First-principles data

We ran HSE06 on stannite BeCu2SnSe4 (I-42m) (in the unit cell of BeCu2GeSe4) and found that its calculated energy band gap is 0.75 eV.
We ran r²SCAN+SOC on Mg3Pd4Ga2 (P-3m1) and found that its volume per atom is 15.4 Å^3/atom.
When Ag5Au2 (C2/m) is calculated with PET-OMAD-S (machine-learned potential), the volume per atom is 16.7 Å^3/atom.
We ran r²SCAN-L on tetragonal Tl2Sc2Bi2S (I4/mmm) (remark: doubtful: it includes the strain energy of another functional's geometry) and found that its formation energy from the elements is -0.74 eV per atom.